DFT results

Compound & Space group & System & Functional & Remark & Result \\
\hline
H$_2$F$_3$⁻-induced splitting of Si(OH)$_2$F-OSi(OH)$_3$ (SiO$_2$ model cluster) at its Si–O bond under aqueous conditions & - & 3 extra explicit H2O, [etchant] = 1 M, associative pathway & PBE0-D3(BJ)/SMD//B3LYP-D4 & this method missed its lab check & Gibbs energy of the reactant complex relative to the separated reactants (25 °C) -7.8 kJ/mol; Gibbs energy of the first transition state relative to the separated reactants (Si-F forms and 2 H transfers, 25 °C) 19.9 kJ/mol; Gibbs energy of the first intermediate relative to the separated reactants (adduct, 25 °C) 1.0 kJ/mol; Gibbs energy of the second transition state relative to the separated reactants (H transfer, 25 °C) 23.5 kJ/mol; Gibbs energy of the second intermediate relative to the separated reactants (adduct, 25 °C) 21.5 kJ/mol; Gibbs energy of the third transition state relative to the separated reactants (Si-O breaks, 25 °C) 26.3 kJ/mol \\
monoclinic ordered In$_{0.125}$Al$_{0.875}$N & #8 & Al-site Er (Er$_\text{Al}$), chemically ordered alloy, 2a site, 4 N neighbors, mean bond length 1.91 Å & DFT-r2SCAN & - & distance from the Er atom to its nearest neighbour, N (charge +1) 2.15 Å; displacement of the Er atom from the lattice site (charge +1) 0.08 Å \\
amorphous SiO$_2$ surface bearing 4.1 OH groups per nm² & - & reaction [C2H3O2]* + Hf(NO3)4 → NO3* + [C2H3O2]Hf(NO3)3 at a full inhibitor layer of acetic acid (bound by AcOH + OH* → C2H3O2* + H2O; 3.4 per nm²), less one molecule per cell,, simulation cell cross-section 1.45 nm² & r2SCAN+rVV10 & one patch of a glass that a learned potential made; the slab has a lower form & reacting Hf-O distance at the transition state (shortest of 3) 2.36 Å; reacting Hf-O distance at the transition state (longest of 3) 2.54 Å; reacting O-Si distance at the transition state (shorter of two) 1.85 Å; reacting O-Si distance at the transition state (longer of two) 2.14 Å \\
orthorhombic hafnium oxide & #29 & Hf-site Cu (Cu$_\text{Hf}$) & r2SCAN with HSE06 band edges & less sure for a partly filled d or f shell; the carriers may be the host's own; a charge may not be stable; the host's gap may be too narrow; this method missed its lab check & transition level above valence band (+4/+3) 0.47 eV; transition level below conduction band (+4/+3) 5.61 eV; transition level above valence band (+3/+1) 0.66 eV; transition level below conduction band (+3/+1) 5.42 eV \\
p(2×2)-O/Ir(111) (0.25 ML, fcc hollow) & - & C atom (bonded to 3 H and N; one of 8 alike) of intact adsorbed Ti(NMe2)4, at a coverage of 0.98/nm² & PBEsol ΔSCF on r2SCAN+rVV10 geometries & not checked against measurements; partly dissociated, with a bond stretched by over 18% & core-level C 1s binding-energy shift (relative to C bonded to 3 H and N in gaseous Ti(NMe2)4, after adding the adsorbate-free surface's work function) -0.47 eV \\
F⁻ production by DEA to gas-phase InF$_2$I with InFI as the neutral fragment & - & - & B2GP-PLYP-D3(BJ)//ωB97X-D3(BJ) & not checked against measurements & thermochemical threshold energy at 0 K 0.99 eV \\
gaseous O2 & - & - & PBE0-D3(BJ) & - & dipole moment 0.00 D; HOMO energy -8.87 eV; theoretical HOMO-LUMO gap 6.10 eV; zero-point energy 10.2 kJ/mol; standard entropy at 298 K 205 J/(mol K) \\
(0001)-oriented β-Si$_3$N$_4$ with 6.0 NH$_2$ and 6.0 NH surface species per nm² & - & band of the rock of NH2 bonded to Si (one mode per cell) at the reacting site after the step N-H* + SiMe3Cl → N-SiMe2Cl* + CH4, supercell cross-section 1.5 nm² & DFT-PBEsol & not checked against measurements; the product may have lower forms; less sure, as it couples to atoms that were held; rough, from few k-points & infrared intensity (per cell, summed over both in-plane directions) 51 km/mol \\
bare W(110) surface & - & reaction C4H7O* → C3H7* + CO* at a full inhibitor layer of butanoic acid (bound by nPrCOOH → C4H7O* + O* + ½ H2; 4.0 per nm²), simulation cell cross-section 1.48 nm² & transition-state theory on rev-vdW-DF2//r2SCAN+rVV10 & r2SCAN+rVV10 missed its lab check on layers' densities and losses; the products may lie far above their lowest places & log10 of the reverse rate constant in s⁻¹ (250 °C) 12.4 \\
Hf$_{0.5}$Zr$_{0.5}$O$_2$ in the antipolar Pbca structure with a cation-site Si doping level of 9.38% & - & zero pressure, one Zr$_{15}$Hf$_{14}$Si$_3$O$_{64}$ SQS & HSE06 on r2SCAN+rVV10 geometries & not checked against measurements & theoretical band gap (counting any defect levels) 5.20 eV \\
the first intermediate in the aqueous cleavage of the Si-H bond of Si(SiH3)(PH2)(OH)-H (a cluster model of silicon with phosphorus) by F⁻ & - & 3 further explicit waters, etchant at 1 mol/L, associative path; at this point: adduct & B3LYP-D4/C-PCM & - & Si-H distance (bond to the leaving group) 1.493 Å; Si-F distance (new bond) 1.806 Å; angle between the new bond and the bond to the leaving group 88 degrees \\
TiN(111), with a full layer of O in the places of the next N, and H on one O in three & - & bis(ethylcyclopentadienyl)ruthenium adsorbed, 0.93 nm² cell & transition-state theory on r2SCAN+rVV10 & not checked against measurements; crowded by its periodic images & Arrhenius activation energy of molecular desorption (250 °C) 1.19 eV; log10 of the prefactor of molecular desorption in s⁻¹ (250 °C) 17.7; log10 of the rate constant of molecular desorption in s⁻¹ (150 °C) 3.5; log10 of the rate constant of molecular desorption in s⁻¹ (250 °C) 6.2; log10 of the rate constant of molecular desorption in s⁻¹ (350 °C) 8.0; log10 of the rate constant of molecular desorption in s⁻¹ (450 °C) 9.3 \\
one Al atom on free-standing monolayer h-BN with a six-atom hole (one ring) & - & where it lands, in a periodic sheet of 66 atoms & HSE06+rVV10 on r2SCAN+rVV10 geometries & - & highest filled level relative to the vacuum (on the atom's side) -5.81 eV; lowest empty level relative to the vacuum (on the atom's side) -3.99 eV \\
gaseous InH3(NCMe)⁻ & - & doublet, in loosely held pieces, anion of: (acetonitrile)trihydridoindium & ωB97X-D3(BJ) & - & shortest In-H distance 1.775 Å; In-N distance 6.299 Å \\
amorphous Ta$_2$O$_5$ surface bearing 4.7 OH groups per nm² & - & reaction HfCp2Me2 → Hf(C5H5)2Me* + Me* (HfCp2Me2 = bis(cyclopentadienyl)dimethylhafnium), simulation cell cross-section 1.27 nm² & HSE06-D3(BJ)//r2SCAN+rVV10 & not checked against measurements; one patch of a glass that a learned potential made; the slab has a lower form & reaction energy (from the separated reactants to the adsorbed products) -1.74 eV \\
orthorhombic disilicon dinitride oxide & #36 & Si-site P (P$_\text{Si}$), growth conditions chosen to minimise the dopant's formation energy, chemical potentials of 0 eV (P) and -1.69 eV (Si) referenced to the elements & r2SCAN with HSE06 band edges & not checked against measurements & formation energy with Fermi level at valence band top (charge +1) -1.96 eV; formation energy with Fermi level at valence band top (charge 0) 3.38 eV; formation energy with Fermi level at valence band top (charge -1) 7.48 eV; formation energy with Fermi level in mid gap 1.35 eV \\
an isolated pair of neutral Y and Au atoms & - & lowest electronic state found, classical scattering by the repulsive part of the potential, Au striking Y at rest, by laboratory energy & scalar-relativistic r2SCAN & not checked against measurements & nuclear stopping cross section (at 322 eV) 708 eV Å²; nuclear stopping cross section (at 965 eV) 1400 eV Å²; nuclear stopping cross section (at 3215 eV) 2730 eV Å²; nuclear stopping cross section (at 9646 eV) 4520 eV Å² \\
gaseous TaCl5(PMe3) & - & name: pentachloro(trimethylphosphine)tantalum & ωB97M-V//ωB97X-D3(BJ) & - & Cl 3p share of the orbital emptied by vertical ionization 39 %; P 3p share of the orbital emptied by vertical ionization 34 %; C 2p share of the orbital emptied by vertical ionization 8 %; P 3s share of the orbital emptied by vertical ionization 6 %; Ta 5d share of the orbital emptied by vertical ionization 5 %; H 1s share of the orbital emptied by vertical ionization 5 % \\
the aqueous conversion of [Pb(NH2OH)2(H2O)3]²⁺ (roughly square pyramidal, singlet, ligand bound by 1 O on N and 1 amine N, protonated at O on N and amine N) to [Pb(NH2OH)2(H2O)2]²⁺ (seesaw, singlet, ligand bound by 1 O on N and 1 amine N, protonated at O on N and amine N) & - & balanced by liquid water; ligand, in any protonation state: hydroxylamine & LC-ωPBE-D3(BJ)/SMD//B3LYP-D4 with no outer waters & not checked against measurements & standard Gibbs energy change at 25 °C -4.8 kJ/mol \\
the reaction SiCl3I* → SiCl3* + I* on Ru/Si-terminated CsCl-type RuSi(110) & - & - & harmonic transition-state theory on RPBE//rev-vdW-DF2 & - & log10 of the backward rate constant in s⁻¹ (300 °C, per site at unit coverages) -5.1; log10 of the reaction probability per collision from the gas (300 °C) -12.6 \\
gaseous Pt(acac) & - & name: (acetylacetonato)platinum & ωB97X-D3(BJ) & - & zero-point energy 3.078 eV \\
amorphous Al2O3 on amorphous InGa3Zn2O8 & - & Zn atom (bonded to 4 O at 1.88 to 2.02 Å; 5.1 Å into the amorphous InGa3Zn2O8 from the interface) in a stack & PBEsol ΔSCF on HSE06 geometries & atoms' shifts narrowly missed their lab check; one small model of the interface & core-level Zn 2p binding-energy shift (relative to the mean line inside the amorphous InGa3Zn2O8) 0.07 eV; initial-state part of the Zn 2p shift (relative to the mean line inside the amorphous InGa3Zn2O8) 0.16 eV; final-state (screening) part of the Zn 2p shift (relative to the mean line inside the amorphous InGa3Zn2O8) -0.09 eV \\
LuNi4B & P6/mmm & r2SCAN structure & LAK & - & ballistic conductance per area (across the (0001) plane) 0.660 ×10¹⁵ S/m²; ballistic conductance per area (across the (10-10) plane) 0.364 ×10¹⁵ S/m²; ballistic conductance per area (across the (11-20) plane) 0.368 ×10¹⁵ S/m²; ballistic conductance per area (across the (10-11) plane) 0.509 ×10¹⁵ S/m² \\
monoclinic Al1 Au1 & #11 & stoichiometric, monoclinic cell with β = 92° & r2SCAN + transition-state theory with r2SCAN vibrations & this method missed its lab check on diffusion in compounds; a lower path may exist & Arrhenius activation energy at 300 °C of the net-transport (not tracer) diffusivity of whole formula units (across (001)) 2.12 eV; log10 of the net-transport (not tracer) diffusivity of whole formula units in cm²/s at 100 °C (across (001)) -28.8; log10 of the net-transport (not tracer) diffusivity of whole formula units in cm²/s at 300 °C (across (001)) -18.8; log10 of the net-transport (not tracer) diffusivity of whole formula units in cm²/s at 400 °C (across (001)) -16.1; prefactor of the net-transport (not tracer) diffusivity of whole formula units (across (001)) 0.6 cm²/s; activation volume of the net-transport (not tracer) diffusivity of whole formula units (across (001)) 1.01 atomic volumes \\
HfZrO4 & Cmmm & Ti on Zr's site & r2SCAN with HSE06 band edges & less sure for a partly filled d or f shell; the carriers may be the host's own; a charge may not be stable; the host's gap may be too narrow; this method missed its lab check & transition level above valence band (-1/-2) 4.91 eV; transition level below conduction band (-1/-2) 0.39 eV \\
Co at the Ru(0001)/Ta-terminated WC-type TaN(0001) coincidence interface & - & substituting at the most open Ru lattice site, areal density one solute per 1.01 nm², 16:13 cell matching, rotation angle 13.9°, TaN in-plane strains of 2.2% and 2.2% & DFT-r2SCAN & not checked against measurements; an idealized interface, with no sites tried inside the TaN & segregation energy from a substitutional site in bulk Ru (negative if bound) -0.24 eV \\
N-adsorbed Cu(110) (θ = 16.7 N/nm², initially adsorbate-free surface) & - & 0.72 nm^2 surface supercell & r2SCAN+rVV10 & a rebuilt layer, which a real surface needn't reach; the slab may be too thin & mean Bader charge (added N bonded to 5 Cu, with at least one of those over 0.6 Å above it) -1.32 e; mean N-Cu bond length (added N bonded to 5 Cu, with at least one of those over 0.6 Å above it) 1.842 Å \\
the aqueous cleavage of the Ga-Sb bond of Ga(OH)2(H2O)-SbH2 (a cluster model of GaSb) by water & - & 3 further explicit waters, in pure water, hydrolysis & ωB97M-V/C-PCM//B3LYP-D4 & this method missed its lab check; the metal has fewer neighbors than in many solids, so may react far more easily than its film; the metal may hold too few waters; ωB97M-V's barriers on metals are below measured ones & Gibbs energy barrier at 25 °C (largest rise from the reactants or any minimum reached first) 118.7 kJ/mol; log10 of the Eyring rate per bond in s⁻¹ (25 °C, in pure water) -8.0 \\
4H-silicon carbide & - & interstitial Fe (Fe$_\text{i}$) diffusion, path: the lowest for long-range travel within one plane, charge 0 & DFT-r2SCAN & a rival form or path lies close; the supercell may bias an open shell's anisotropy; not checked against measurements & slope of the migration barrier with tensile biaxial strain in the (001) plane -97 meV/%; slope of the migration barrier with tensile strain under uniaxial stress along [100] (minimum over orientations) -110 meV/%; slope of the migration barrier with tensile strain under uniaxial stress along [100] (maximum over orientations) 25 meV/% \\
N vacancy complexed with added oxygen near the interface of a Si$_3$N$_4$ film with its Si(001) substrate & - & z = 0.1 Å into Si, with z = 0 at interface 1 & DFT-r2SCAN & one site in one model; shallow levels aren't counted & stable charge with the Fermi level at the VBM of Si 1 e; stable charge with the Fermi level at the CBM of Si 0.00 e \\
D019 MoRh$_3$ & #194 & single-crystalline, (10-10) top surface, I ∥ [0001], specularity parameter p = 0 at all surfaces & r2SCAN + a Boltzmann size-effect model & not checked against measurements; its bulk resistivity comes from a calculation that missed its lab check & thin-film resistivity at 295 K (5 nm thick) 25.2 μΩ cm; thin-film resistivity at 295 K (10 nm thick) 22.5 μΩ cm; thin-film resistivity at 295 K (20 nm thick) 20.9 μΩ cm \\
two-atom system of uncharged N and Ti in free space & - & head-on approach along the lowest potential curve found, at the stated c.m. energy & scalar-relativistic ωB97M-V & not checked against measurements & distance of closest approach (at 1 eV) 1.198 Å; distance of closest approach (at 3 eV) 1.156 Å; distance of closest approach (at 10 eV) 1.055 Å; distance of closest approach (at 30 eV) 0.910 Å; distance of closest approach (at 100 eV) 0.723 Å; distance of closest approach (at 300 eV) 0.543 Å \\